Calculated properties

cobalt disilicide (Fm-3m, #225), fluorite-type structure, under a constant hydrostatic tension of 2 GPa, in shear on (001) along [110], other stresses relaxed, stress and strain counted from the hydrostatic state; DFT-r2SCAN; strain enthalpy at 1.4% shear strain 0.8 meV/atom; strain enthalpy at 3.5% shear strain 4.8 meV/atom; strain enthalpy at 7% shear strain 19.0 meV/atom; strain enthalpy at 10.5% shear strain 41.0 meV/atom